Compound	Space group	System	Functional	Remark	Result
free-standing (010) slab of antipolar orthorhombic (Pbca) ZrO2 with 6 cation layers	-	indexed on a 10.1 × 5.3 × 5.1 Å cell, bare	r2SCAN+rVV10	the same calculation in HSE06 missed its lab check; the k-mesh can miss a band edge	ionisation potential from the bulk valence band maximum averaged over the two faces 8.93 eV
scandium trialuminide (Al3Sc)	#221	interstitial F	DFT-r2SCAN	-	relaxation volume in a 216-site supercell 13.7 Å3; minimum interatomic distance between the defect atom and Al 1.94 angstrom; Bader charge of the F defect atom -1.12 e
amorphous-phase InGaZnO4	-	O atom (bonded to 2 In, 1 Ga and 1 Zn; 3.11 Å from the defect) at an O vacancy holding one H (charge -1; as H on metal; the missing O was bonded to 1 In and 3 Ga; nearest metals Ga at 2.0 Å, Ga at 2.2 Å, Ga at 2.5 Å, In at 2.5 Å and In at 2.9 Å)	DFT-r2SCAN	such values missed their lab check; a learned potential made the glass; metals trap two of the electrons, and in HSE06 such forms are almost never as stable as charge +1	¹⁷O C_Q 3.20 MHz; asymmetry parameter η of the electric field gradient tensor 0.61
alpha-quartz silicon(IV) oxide	#154	Sn-F pair (Sn_Si–F_i), charge 0, spin 1/2, about C1 symmetry, nucleus: O with 1 Si at 1.68 Å and 1 Sn at 2.07 Å, with the most spin	DFT-HSE06	HSE06, which gave the structure, may spread the hole too far	principal component of A(¹⁷O) with the smallest absolute value 65.0 MHz; intermediate-magnitude principal value of the ¹⁷O hyperfine tensor 66.4 MHz; largest-magnitude principal value of the ¹⁷O hyperfine tensor -278 MHz; core-polarisation term of the isotropic ¹⁷O HFCC 97.1 MHz
amorphous HfO2 surface bearing 6.7 OH groups per nm²	-	reaction [C6H5S]* + HfCp(NMe2)3 → NMe2* + [C6H5S]Hf(C5H5)(NMe2)2 (HfCp(NMe2)3 = (cyclopentadienyl)tris(dimethylamido)hafnium) at a full inhibitor layer of benzenethiol (bound by PhSH + OH* → C6H5S* + H2O; 4.2 per nm²), less one molecule per cell,, 1.19 nm² cell, gas at 10 Pa	transition-state theory on optB88-vdW//r2SCAN+rVV10	not checked against measurements; from a constrained structure, not a true saddle; one patch of a glass that a learned potential made; with estimated vibrations	log10(k/s⁻¹) from the adsorbed state at 250 °C -7.6
the (31-43) twin boundary in hcp Zr	-	-	DFT-r2SCAN	not checked against measurements	work of separation of the perfect crystal along the grain boundary planes 3.62 J m⁻²
H-covered GaN(0001)	-	reaction H* → H(g) (desorption of a radical) at a surface Ga atom, H on three top atoms in four, 1.05 nm² cell	rev-vdW-DF2//r2SCAN+rVV10	not checked against measurements	energy change on desorption 3.59 eV
amorphous In-Ga oxide (In:Ga = 1:5)	-	O atom (bonded to 4 Ga; 2.63 Å from the defect) at interstitial H (charge +1; as a hydroxyl; nearest metals Ga at 2.4 Å, Ga at 2.5 Å, In at 2.7 Å, Ga at 2.8 Å and Ga at 3.0 Å)	LAK on r2SCAN geometries	such values missed their lab check; a learned potential made the glass	¹⁷O C_Q -2.55 MHz
gallium monoarsenide (GaAs)	#216	Ga-site Fe in the core of the 30° Ga-core Shockley partial, Burgers vector 1/6⟨112⟩, line along ⟨110⟩, glide plane (111), core structure: glide set, with its core atoms paired along the line, one defect per 16.0 Å of line	DFT-r2SCAN	not checked against measurements; includes the potential of a charged line, which depends on the cell	charge transition level ε(+1/0) at the dislocation core, relative to the bulk VBM 0.40 eV; charge transition level ε(0/-1) at the dislocation core, relative to the bulk VBM 0.52 eV
zinc-blende gallium monophosphide	-	interstitial C, with the pure elements as reservoirs	DFT-HSE06	a lower state may be missing; not checked against measurements	formation energy (EF = Eg/2) 4.89 eV; favoured charge state with the Fermi energy at the middle of the band gap 0.00 e; defect formation energy at the valence band maximum (q = +1) 3.93 eV; defect formation energy at the valence band maximum (q = 0) 4.89 eV; defect formation energy at the valence band maximum (q = -1) 6.41 eV; defect formation energy at the valence band maximum (q = -2) 8.44 eV
bare Cu(111)	-	pentakis(dimethylamido)tantalum adsorbed on a full inhibitor layer of butanethiol (bound by BuSH → C4H9S* + ½ H2; 6.1 per nm²), 1.48 nm² cell	optB88-vdW//r2SCAN+rVV10	not checked against measurements	non-dissociative adsorption energy (negative if bound) -0.74 eV
amorphous indium gallium zinc oxide with an atomic ratio of In:Ga:Zn = 2:1:2	-	O atom (bonded to 2 In and 2 Zn at 2.06 to 2.23 Å), defect-free, quenched sample 3	LAK on r2SCAN geometries	such values missed their lab check; a learned potential made the glass	¹⁷O C_Q 2.45 MHz
H_i defect in amorphous In-Ga-Zn oxide, cation ratio In:Ga:Zn = 3:1:1	-	168-atom sample no. 5	HISS	a learned potential made the glass; the activation energy is too high, to judge by measurements; the highest saddle's energy is only estimated	activation energy for long-range migration out of the deepest trap site, charge +1 1.41 eV
amorphous indium gallium zinc oxide with an atomic ratio of In:Ga:Zn = 2:1:1	-	O atom (bonded to 1 In, 1 Ga and 1 Zn; 3.30 Å from the defect) at interstitial H (charge -1; as a hydroxyl; nearest metals Ga at 2.4 Å, In at 2.7 Å, In at 2.9 Å, Zn at 2.9 Å and In at 3.1 Å)	DFT-r2SCAN	not checked against measurements; a learned potential made the glass; the structure isn't a minimum in HSE06; it may ionize in a larger cell; metals trap two of the electrons, and in HSE06 such forms are almost never as stable as charge +1; includes a lasting rearrangement of the glass; without the cell's charged background, about 0.2 eV higher per unit of positive charge; with the core hole its sign may differ	initial-state O 1s core-level shift (CLS) from the mean O binding energy in the defect-free film -0.07 eV; initial-state contribution to the O 1s binding energy shift, referenced to the same atom with no defect present -0.21 eV
dissociation of adsorbed cyclo[C(C(CH2)2)CH(O)CHC(CH)CHCH] into cyclo[C(C(CH2)2)CH(O)CHC(C)CHCH]* and H* on Ru(0001)	-	-	rev-vdW-DF2	-	C-H separation at the saddle point for the dissociating bond 1.60 angstrom; imaginary frequency of the transition state (magnitude, rigid slab) 817 cm-1; net atomic Bader charges summed over the adsorbate in the transition state -1.46 e; ZPE correction to Ea,fwd -0.12 eV
gas-phase dissociative ionization e⁻ + nOctSH → CH3CH2CH2CH2CH2CH2CH2CHSH⁺ + H + 2 e⁻	-	parent molecule: 1-octanethiol	B2GP-PLYP-D3(BJ)//ωB97X-D3(BJ)	not checked against measurements	0 K thermochemical limit for the reaction 10.48 eV